Simulation summary

In3GaTe10 in Cm, monoclinic was studied in HSE06+D3, where its average distance d_avg from Ga to the 4 nearest atoms equals 2.671 Å and its average distance d_avg from In to the 4 nearest atoms equals 2.813 Å.
Within r2SCAN+SOC, the (1 1 0) face of Y2ZrSb3 in I4/mmm, tetragonal (12.0 Å film) is found to have a density of states N(E) averaged over approximately EF ± 0.2 eV of 0.331 states/eV per atom.
Within rev-vdW-DF2, I substituting for Te in Sc4As3Te in Cmmm (1 in 4) (remark: doubtful: it includes the strain energy of another functional's geometry) is found to have a ΔE_sub of 0.7 eV.
WMoSe2Te2 in Cm, monoclinic was studied in MACE-MPA-0+D3(BJ) (machine-learned potential), where its minimum optical phonon frequency ω_min at the Γ point (imaginary modes negative) equals 93.25 cm-1.
An iridium substitutional on ruthenium (Ir_Ru) in Sc4RuPd3 in P4/mmm, tetragonal (1 in 4) was studied in r²SCAN, where its ΔE_sub equals -0.9 eV.
A neutral carbon self-interstitial (C_i) in Si3C2Ge in Pmn21, orthorhombic (24-atom cell, from the pure elements) was studied in MACE-MPA-0 (machine-learned potential), where its formation energy equals 0.8 eV.
A neutral zinc antisite on the gold site (Zn_Au) in Ca2Au3Zn6 in P31m, trigonal (33-atom cell, from the pure elements) was studied in HSE06 (remark: doubtful: it includes the strain energy of another functional's geometry), where its formation energy equals 0.9 eV.
Within r²SCAN, the (11-20) face of Hf4Sb2AsP in P-3m1, trigonal (5.7 Å film) is found to have an avg. NN distance rNN of 2.586 Å, a slab thickness between the outermost nuclei of 4.505 Å and a shortest interatomic contact of 2.431 Å.
Within PET-OMat-S (machine-learned potential), Sc5Sb4Te in I4/mmm, tetragonal is found to have a volume of 26 Å³/atom.
A tin substitutional on silicon (Sn_Si) in HfNi2Si2 in I4/mmm, tetragonal (1 in 10) was studied in LDA (remark: doubtful: it includes the strain energy of another functional's geometry), where its ΔE_sub equals 2.1 eV.
A neutral strontium vacancy defect (Vac_Sr) in Sr2WAgO6 in C2/m, monoclinic (30-atom cell) was studied in r²SCAN, where its density of states N(E) averaged over approximately EF ± 0.4 eV equals 0.156 states/eV per atom.
Within HSE06, ScHf2TaC4 in P2/m, monoclinic is found to have a density of states N(E) averaged over approximately EF ± 0.4 eV of 0.105 states/eV per atom.
Within r²SCAN, a cadmium substitutional on zinc (Cd_Zn) in CaRhZn in C2/m, monoclinic (1 in 12) is found to have a density of states N(E) averaged over approximately EF ± 0.4 eV of 0.526 states/eV per atom.
Within HSE12, a gold substitutional on platinum (Au_Pt) in Nb2PtSi2 in C2/m, monoclinic (1 in 6) is found to have a density of states N(E) averaged over approximately EF ± 0.4 eV of 0.275 states/eV per atom.
Within r²SCAN, a neutral boron interstitial defect (B_i) in UGa3 in Pm-3m, cubic (32-atom cell) is found to have a density of states N(E) averaged over approximately EF ± 0.4 eV of 0.496 states/eV per atom, a cell spin magnetic moment of 0.001 μ_B and a largest local spin magnetic moment μ_spin of 2.342 μ_B.
Within GGA-PBEsol, the (1 1 0) face of Sr4AuGa in P4/mmm, tetragonal (10.9 Å film) is found to have an E_surf of 0.5 J/m².
A neutral copper antisite on the nickel site (Cu_Ni) in TiNi4Cu in F-43m, cubic (24-atom cell, from the pure elements) was studied in TM (remark: doubtful: it includes the strain energy of another functional's geometry), where its formation energy equals 0.4 eV.
Tl2SeCl2Br4 in I4/m, tetragonal was studied in LDA (remark: doubtful: it includes the strain energy of another functional's geometry), where its formation enthalpy equals -0.9 eV per atom.
A two-dimensional (2D) nanosheet of WMoS2Te2 in Pm, monoclinic (1 layer) was studied in HSE06+D3(BJ), where its freestanding-film absorptance A(589 nm) equals 4.998 % and its freestanding-film absorptance A(193 nm) equals 16.68 %.
Within GGA-PBEsol, BaCaSrFeO6 in I-4, tetragonal is found to have a volume of 14 Å³/atom.
Within HSE06, Pb2OPo in P4/nmm, tetragonal is found to have a volume of 28 Å³/atom.
Within SevenNet-0 (machine-learned potential), CdHg2Zn2Te5 in R3m, rhombohedral is found to have a volume of 34 Å³/atom.
Within MACE-MPA-0 (machine-learned potential), Cd4ZrSc3Bi4 in I-42m is found to have a vt (polycrystal) of 1.572 km s⁻¹ and a θD from the mean sound velocity of 176.4 K.
The (1 0 0) face of MgLaSn in P4/nmm, tetragonal (13.8 Å film) was studied in GGA-PBEsol, where its calculated band gap equals 0.0 eV.